formula; case; functional; remark; result
gaseous InMe2(OAc); name: (acetato)dimethylindium; ωB97X-D3(BJ); -; "Hirshfeld partial charge on indium 0.64 e; Hirshfeld fragment charge per coordinated methyl group -0.15 e; Hirshfeld charge on the acetato ligand -0.33 e"
otherwise clean 2×1 surface of fully strained Si0.5Ge0.5(001) on Si, in-plane strain −2.0%; reaction H* + H* → H2(g) (recombinative desorption) at neighbouring atoms of two dimers in one row (Si-H and Si-H), 2.36 nm² surface cell; rev-vdW-DF2//r²SCAN+rVV10; "r2SCAN+rVV10 missed its lab check on barriers; a higher saddle may lie on the way; one random arrangement of the alloy"; "activation energy barrier (Ea) 2.16 eV; activation energy of the reverse reaction starting from the adsorbed products 0.64 eV"
amorphous HfO2 surface bearing 6.7 OH groups per nm²; reaction O-H* + Ru(EtCp)2 → O-Ru(EtCp)* + EtCpH (Ru(EtCp)2 = bis(ethylcyclopentadienyl)ruthenium), 1.19 nm² supercell; optB88-vdW//r²SCAN+rVV10; "r2SCAN+rVV10 missed its lab check on barriers; one patch of a glass that a learned potential made"; ΔE‡ relative to the separated reactants 0.40 eV
the aqueous conversion of [Cu(NO3)(OH)(H2O)3] (square pyramidal, doublet, ligand bound by 1 O) to [Cu(NO3)(OH)(H2O)4] (octahedral, doublet, ligand bound by 1 O); "balanced by liquid water; ligand, in any protonation state: nitrate"; r²SCAN-D4/SMD//B3LYP-D4 with no outer waters; not checked against measurements; standard Gibbs energy change (ΔG°, 25 °C) 8.5 kJ mol⁻¹
gas-phase reaction WBr3 → WBr2 + Br; -; ωB97M(2)//PBE0-D3(BJ); a ground state's spin is unsure; BDE at 298 K 367.7 kJ mol⁻¹
bare silver (100) facet; 1.33 nm² surface cell; r²SCAN+rVV10; -; Φ 4.28 eV
TiN(111), with a full layer of O in the places of the next N, and H on one O in three; "surface O atom (bonded to 3 Ti, and to Al of the adsorbate; level with the adsorbate-free surface's top heavy atom) beside reacted AlMe2(OiPr) (turned into C5H14AlO (with H from the slab, on O)), coverage 1.08 per nm²"; r²SCAN on r²SCAN+rVV10 geometries; "an idealized termination; other products may be lower"; "ground-state QTAIM charge of O -1.46 e; Bader charge on core-ionised O, counting the hole's positive charge -0.91 e"
the reaction RuOF4(g) + 3 H2(g) → Ru(s) + H2O(g) + 4 HF(g); -; rev-vdW-DF2; this method missed its lab check, putting depositions too far uphill; "reaction energy (electronic) -4.72 eV; reaction free energy at 200 °C with each gas at 1 bar -5.14 eV; reaction free energy at 300 °C with each gas at 1 bar -5.32 eV; reaction free energy at 400 °C with each gas at 1 bar -5.49 eV"